Calculated properties

PBE predicts that fluorine substituting for oxygen (FO) (6-fold site) in SrTiO$_3$ in Imma (8.33% F) has an a of 5.589 Å, a lattice constant b of 7.909 Å, a cell parameter along the c axis of 5.589 Å, a mean distance between the dopant and its 2 nearest neighbours of 2.147 Å and a change in average atomic volume of 1.294 %.

PBE gives Pt an a of 3.968 Å, a density ρ of 20.75 g/cm^3, an average nearest-neighbor distance ⟨d$_{NN}$⟩ of 2.806 Å and a shortest interatomic contact of 2.806 Å. As measured, it has a = 3.924 Å (fcc) and a density of 21.45 g/cm³ (native platinum).

PBEsol gives Mg2CdHgTe4 in P1 an a of 4.593 Å, a lattice constant b of 7.897 Å and a cell parameter along the c axis of 7.934 Å.

PBEsol gives Ti$_2$TaNbB$_8$ in Pmmm an a of 3.057 Å, a lattice constant b of 5.297 Å, a cell parameter along the c axis of 6.460 Å, a density ρ of 7.240 g/cm^3, an average nearest-neighbor distance ⟨d$_{NN}$⟩ of 1.974 Å and an average distance from Ti to its 12 nearest neighbors of 2.359 Å.

PBE+D3(BJ) predicts that SnSSe in P3m1 has an a of 3.749 Å, a cell parameter along the c axis of 17.69 Å, a density ρ of 5.316 g/cm^3, an average nearest-neighbor distance ⟨d$_{NN}$⟩ of 2.639 Å and an average interlayer distance d of 5.896 Å.

r²SCAN gives Sb substituting for Se in Te5Se in C2 (1 in 6) an a of 13.98 Å, a lattice constant b of 4.638 Å, a cell parameter along the c axis of 7.870 Å, a mean distance between the dopant and its 2 nearest neighbours of 2.862 Å and a change in average atomic volume of -0.938 %.

PBEsol predicts that boron substituting for carbon (BC) in TiHfCN in R3m (1 in 7) has an a of 3.131 Å, a cell parameter along the c axis of 15.30 Å, a mean distance between the dopant and its 6 nearest neighbours of 2.236 Å and a change in average atomic volume of 0.793 %.

PBEsol gives SnSi$_3$Ge$_4$ in P-43m an a of 5.676 Å.